formula & theory & remark & thermodynamic energy threshold E$_{thr}$ at 0 K [eV] \\
\hline
the gas-phase ion-pair formation e⁻ + Ru(EtCp)Et → Ru(EtCp)⁺ + C2H5⁻ + e⁻ & B2GP-PLYP-D3(BJ)//ωB97X-D3(BJ) & not checked against measurements & 8.97 \\
the gas-phase dissociative electron attachment e⁻ + TiCl(NMe2) → TiCl⁻ + NMe2 & ωB97M-V//ωB97X-D3(BJ) & not checked against measurements & 2.33 \\